Computed values

Compound  Space group  Case  Functional  Remark  Result
Sr2Rh2Ga3  C2/m  -  DFT-PBEsol  -  density of states N(E) averaged over approximately E_F ± 0.4 eV 0.447 states/eV per atom
BaSrFe2Rh2P4  C222  -  MS1  -  density of states N(E) averaged over approximately E_F ± 0.4 eV 0.374 states/eV per atom
La2Sc  R32  -  HISS  -  density of states N(E) averaged over approximately E_F ± 0.4 eV 1.265 states/eV per atom
AlB2-type hafnium diboride  P6/mmm  -  DFT-HSE06  -  density of states N(E) averaged over approximately E_F ± 0.4 eV 0.086 states/eV per atom
Ti6GeSi2  P31m  -  DFT-r2SCAN  -  density of states N(E) averaged over approximately E_F ± 0.4 eV 0.635 states/eV per atom
ordered Hf0.5Ti0.5Te2  P2/m  Y_Hf, 1 out of 4  HSE06+D3(BJ)  -  density of states N(E) averaged over approximately E_F ± 0.4 eV 0.166 states/eV per atom
TaSe2  P-6m2  Cd substituting for Ta (site 3 of 3), 1 in 12  rVV10  -  density of states N(E) averaged over approximately E_F ± 0.4 eV 0.632 states/eV per atom
La3Zn2Sn2  Immm  neutral Zn vacancy, 35-atom cell  DFT-HSE06  -  density of states N(E) averaged over approximately E_F ± 0.4 eV 0.666 states/eV per atom
ordered W0.5Mo0.5  R3  -  HSE03  -  density of states N(E) averaged over approximately E_F ± 0.4 eV 0.389 states/eV per atom
SrPd6Si4  P-6m2  -  DFT-HSE06  -  density of states N(E) averaged over approximately E_F ± 0.4 eV 0.301 states/eV per atom
Ca2Pd3Sb4  I4/mmm  neutral Sb_Pd (site 3 of 3), 36 atoms/cell  r2SCAN+SOC  -  density of states N(E) averaged over approximately E_F ± 0.4 eV 0.377 states/eV per atom
Ti4InC2P  P-6m2  Mg_Ti (site 2 of 2), 1 out of 16  DFT-HSE06  -  density of states N(E) averaged over approximately E_F ± 0.4 eV 0.361 states/eV per atom
Ca8Mg2Rh  C2/m  -  r2SCAN-L  -  density of states N(E) averaged over approximately E_F ± 0.4 eV 0.922 states/eV per atom
ScHfN2  R-3m  neutral Hf_Sc, 28 atoms/cell  OFR2  doubtful  density of states N(E) averaged over approximately E_F ± 0.4 eV 0.221 states/eV per atom
MgLa2Pt3Sn4  C222  Zn_Sn (site 3 of 3), 1 out of 12  DFT-PBEsol  -  density of states N(E) averaged over approximately E_F ± 0.4 eV 0.473 states/eV per atom
Ti3Ta2Nb2N7  Cm  neutral V_Ta (site 1 of 2), 42 atoms/cell  mBEEF  -  density of states N(E) averaged over approximately E_F ± 0.4 eV 0.418 states/eV per atom
TaTi2SnS8  C2/m  neutral S vacancy (site 3 of 4), 24-atom cell  rev-vdW-DF2  -  density of states N(E) averaged over approximately E_F ± 0.4 eV 0.376 states/eV per atom
L12 TiCo3  -  Sn_Co, 1 out of 24  DFT-PBEsol  -  density of states N(E) averaged over approximately E_F ± 0.4 eV 1.245 states/eV per atom; spin polarization near E_F -20.28 %; maximum local spin moment 0.705 Bohr magnetons
molybdenum mononitride (MoN)  P3m1  Ti_Mo, 1 out of 18  HSEsol  -  density of states N(E) averaged over approximately E_F ± 0.4 eV 0.411 states/eV per atom
Mg2PdBi  P4/mmm  neutral Pd_Bi, 32 atoms/cell  MS1  -  density of states N(E) averaged over approximately E_F ± 0.4 eV 0.342 states/eV per atom
TiCo6Al5  Cmmm  -  BLYP  -  density of states N(E) averaged over approximately E_F ± 0.4 eV 0.611 states/eV per atom
CrMn2Ni  P4/mmm  W_Cr, 1 out of 8  DFT-r2SCAN  doubtful  density of states N(E) averaged over approximately E_F ± 0.4 eV 0.726 states/eV per atom; net spin magnetisation per cell 40.07 Bohr magnetons; maximum local spin moment 3.303 Bohr magnetons
Ca3Sc3ZnS8  R-3m  N_S (6-fold site), 1 out of 16  DFT-PBEsol  -  density of states N(E) averaged over approximately E_F ± 0.4 eV 0.149 states/eV per atom
KNi2Sb2P2  Immm  -  optB88-vdW  -  density of states N(E) averaged over approximately E_F ± 0.4 eV 0.492 states/eV per atom